[r²SCAN] F1 Si1 Y1 (P4/nmm): ratio of the second-largest to the largest principal plasma energy = 1, planar-surface α_s = 45 %, visible light transmission (VLT) at 10 nm film thickness = 54 %, plasmonic FOM (−Re ε/Im ε) at 633 nm = 0.53, reflectivity R(λ = 633 nm) = 56 %, reflectance contrast between polarisations at 633 nm = 42 points
[r²SCAN+rVV10] N1 Zr1 (R-3m): ratio of the second-largest to the largest principal plasma energy = 0.52, planar-surface α_s = 49 %, visible light transmission (VLT) at 10 nm film thickness = 43 %, plasmonic FOM (−Re ε/Im ε) at 633 nm = 0.00, reflectivity R(λ = 633 nm) = 53 %, reflectance contrast between polarisations at 633 nm = 25 points
[r²SCAN] Al4 Ba1 (I4/mmm): ratio of the second-largest to the largest principal plasma energy = 1, planar-surface α_s = 40 %, visible light transmission (VLT) at 10 nm film thickness = 13 %, plasmonic FOM (−Re ε/Im ε) at 350 nm = 0.82, reflectivity R(λ = 350 nm) = 67 %, reflectance contrast between polarisations at 350 nm = 8 points
[r²SCAN] In1 Mg1 Pt1 (F-43m): ratio of the second-largest to the largest principal plasma energy = 1, planar-surface α_s = 24 %, visible light transmission (VLT) at 10 nm film thickness = 42 %, plasmonic FOM (−Re ε/Im ε) at 633 nm = 2.26, reflectivity R(λ = 633 nm) = 83 %, reflectance contrast between polarisations at 633 nm = 0 points